According to r2SCAN meta-GGA, Sc2VCo3 (space group R-3m) has a maximum phonon energy of 39 meV.
At the PBEsol with spin–orbit coupling level, Sc3SnB (space group Pm-3m) shows a maximum phonon energy of 71 meV.
According to PBEsol with spin–orbit coupling, NbIr (space group P4/mmm) has a maximum phonon energy of 34 meV.
According to PBEsol on HSE06 bands with spin–orbit coupling, holes in the valence band of ordered In₀.₂₅Al₀.₇₅Sb (space group P4̄3m) has a maximum phonon energy of 40 meV.
According to r2SCAN meta-GGA, Hf₃B₄ (space group Immm) has a maximum phonon energy of 91 meV.
At the r2SCAN meta-GGA level, Sc₃Ru₂Zn (space group P4/mmm) shows a maximum phonon energy of 39 meV.
According to PBEsol on HSE06 bands with spin–orbit coupling, holes in InAlN2 (space group Pmc21) has a maximum phonon energy of 100 meV.
At the r2SCAN meta-GGA level, Ti5Si3 (space group P63/mcm) shows a maximum phonon energy of 56 meV.
According to r2SCAN meta-GGA, LiCaPb (space group P-6m2) has a maximum phonon energy of 44 meV.
According to r2SCAN meta-GGA, La₂Rh₄GaGe₃ (space group P4̄m2) has a maximum phonon energy of 30 meV.
At the r2SCAN meta-GGA level, YPdZn (space group P-62m) shows a maximum phonon energy of 22 meV.
At the r2SCAN meta-GGA level, B33 HfPt shows a maximum phonon energy of 20 meV.
According to r2SCAN meta-GGA, Ti3B4 (space group Immm) has a maximum phonon energy of 100 meV.
At the r2SCAN meta-GGA level, La₂Mg₄RhAg (space group Amm2) shows a maximum phonon energy of 33 meV.
At the r2SCAN meta-GGA level, half-Heusler HfRuSb shows a maximum phonon energy of 25 meV.
According to r2SCAN meta-GGA, Y₂GaP (space group Cmcm) has a maximum phonon energy of 40 meV.
According to PBEsol with spin–orbit coupling, WNiP₂ (space group P6₃/mmc) has a maximum phonon energy of 54 meV.
According to PBEsol with spin–orbit coupling, Ta₂CrB₂ (space group P4/mbm) has a maximum phonon energy of 86 meV.
At the r2SCAN meta-GGA level, RhPtZn₂ (space group Fm3̄m) shows a maximum phonon energy of 30 meV.
At the r2SCAN meta-GGA level, CaIr₂Ge₂ (space group I4/mmm) shows a maximum phonon energy of 38 meV.
According to r2SCAN meta-GGA, YV₆Ge₆ (space group P6/mmm) has a maximum phonon energy of 43 meV.
According to r2SCAN meta-GGA, Ca₂Pt₂Cd (space group Immm) has a maximum phonon energy of 29 meV.
According to PBEsol with spin–orbit coupling, LaRhIr (space group Imma) has a maximum phonon energy of 28 meV.
According to r2SCAN meta-GGA, Al₈Si (space group I4/mmm) has a maximum phonon energy of 44 meV.